Calculations on triclinic Hf2N2O (space group P-1) with MS2 (remark: doubtful: it includes the strain energy of another functional's geometry) yield a formation energy of -2.25 eV/atom. Calculations on trigonal ZnCdO2 (space group P3m1) ((0001) in-plane biaxial strain of +1.5%) with WC (remark: doubtful: it includes the strain energy of another functional's geometry) yield an energy relative to the unstrained cell of 10.55 meV/atom. With HSE06@PBE, we obtain for zinc-blende SnC (space group F-43m) a calculated smallest direct gap of 1.457 eV. Calculations on tetragonal MoAs (space group I41md) with PBE yield a density of states within about 0.2 eV of the Fermi level of 0.702 states/eV per atom and a mean Fermi velocity of 3.413 10⁵ m/s. With GW (G₀W₀@PBE), we obtain for Y3CF5 (space group P-62m) (at 6 GPa) a calculated smallest direct gap of 2.000 eV. With PBE, we obtain for ilmenite SnZnO3 an energy relative to the Cm structure of -122.5 meV/atom. With r2SCAN+rVV10, we obtain for tetragonal TiSnPb2O6 (space group P4/mmm) a calculated smallest direct gap of 2.166 eV. With PET-OMat-S (machine-learned potential), we obtain for MgAg2 (space group Immm) (remark: doubtful) a volume of 18.2 Å³/atom. With rigid-ion Morse (force field), we obtain for tetragonal Sn5CaBa4O15 (space group P4/mmm) a volume of 13.8 Å³/atom. Calculations on trigonal Zn4S3Se (space group P3m1) with Stillinger-Weber (force field) yield a volume of 20.6 Å³/atom. Calculations on an isolated sheet of SnSSe (uniaxial strain of +2.4% parallel to the shortest primitive vector, no Poisson relaxation) with GLLB-SC yield a hole mass (harmonic mean over directions) of 0.453 m_e. Calculations on trigonal In5CdLi6 (space group P3m1) ((0001) in-plane biaxial strain of -1.6%) with PBEsol yield a strain normal to the (0001) plane of 0.312 %.